First-principles data

Compound; Symmetry; System; Method; Remark; Ideal tensile strength (first peak of the true stress) [GPa]; Engineering tensile strain at the peak stress [%]
C (carbon); Fd-3m, No. 227; constant hydrostatic P = 4 GPa, tension ∥ [100], other σij relaxed, σ and ε referenced to the state under P alone; PBEsol; "not checked against measurements; in r2SCAN an instability sets in before the peak"; 222.7; 37.5
WSi2; I4/mmm; C11b structure, under a constant hydrostatic pressure of 8 GPa, in tension along [100], other stresses relaxed, stress and strain counted from the hydrostatic state; RPBE; "not checked against measurements; in r2SCAN an instability sets in before the peak"; 37.4; 14.5